First-principles data

With one-shot HSE06 on r2SCAN+rVV10 orbitals and geometries, we obtain for a vacuum-separated HfO2 (101) slab containing 8 cation planes and constructed from the non-centrosymmetric orthorhombic structure (space group Pca2_1) (polar axis along c, 1×2 cell, OH⁻ added to the positive face and H⁺ to the negative face, 3 of each per 73 Å² cell) (remark: not checked against measurements; sensitive to the arrangement of H; the k-mesh can miss a band edge) an IE (positive polar face) of 6.99 eV, an ionization energy of the negative polar surface of 6.16 eV, an electron affinity E_vac − E_C on the side with positive bound polarization charge of 2.20 eV, an electron affinity χ of the negatively poled surface of 1.37 eV and a theoretical band gap (counting any surface states) of 4.8 eV.
With HSE06 on r2SCAN+rVV10 geometries, we obtain for a vacuum-separated ZrO2 (011) slab containing 4 cation planes and constructed from the non-centrosymmetric orthorhombic structure (space group Pca2_1) (P along c, adsorption of 1 OH⁻ on the P+ surface and 1 H⁺ on the P− surface per 38 Å²) (remark: not checked against measurements; sensitive to the arrangement of H; the k-mesh can miss a band edge) an IE (positive polar face) of 7.76 eV, an ionization energy of the negative polar surface of 6.58 eV, an electron affinity E_vac − E_C on the side with positive bound polarization charge of 2.71 eV, an electron affinity χ of the negatively poled surface of 1.54 eV and a theoretical band gap (counting any surface states) of 5.0 eV.
Calculations on an isolated slab with 6 metal-atom layers built from bulk P21/c Hf0.5Zr0.5O2 in the (001) orientation (Hf/Zr alternating plane by plane, after adsorption of 3 H2O per side per 27 Å² cell) with one-shot HSE06 on r2SCAN+rVV10 orbitals and geometries (remark: this method missed its lab check; some molecules are loosely bound and turn easily; sensitive to the arrangement of H; the k-mesh can miss a band edge) yield an IP (bulk VBM, higher-vacuum-level side) of 6.70 eV and an ionisation energy from the bulk band edge (face with the lower vacuum level) of 6.46 eV.